Computed values

Formula & Method & ZPE change on adsorption [eV] & net charge of the adsorbed species by Bader analysis [e] & ΔΦ (after minus before adsorption) at one adsorbate per 1.29 nm² [eV] & Highest harmonic wavenumber of the adsorbate [1/cm] \\
\hline
CH$_3$C(CH$_2$)OH/Pt(111) adsorption system & rev-vdW-DF2 & 0.02 & 0.16 & -0.51 & 3371 \\